Task: estimate the rev-vdW-DF2//r2SCAN+rVV10 result for MoOCl4 on the Si(100)-(2×1):Cl surface, one Cl on every dimer atom (not dissociated, surface concentration 0.85E14 cm-2) (remark: not checked against measurements; the gap nearly closes, so it's sensitive to the cell and method).
Answer: binding energy to the surface (negative if bound) -0.40 eV

Q: What does r2SCAN+rVV10+SOC give for an adatom of H on free-standing monolayer GeSe (puckered) (remark: such values missed their lab check)?
A: The (-/+) thermodynamic transition level above the valence band edge is 0.81 eV, the (-/+) thermodynamic transition level below the conduction band edge is 0.76 eV and the (+1/-1) charge transition level relative to the vacuum level is -4.16 eV.